DFT results

With r²SCAN, we obtain for Sn in the Cu matrix (T = 500 K) a GB segregation free energy of -0.620 eV, a minimum segregation energy of -1.01 eV and a misfit volume ΔV of 10.6 Å^3.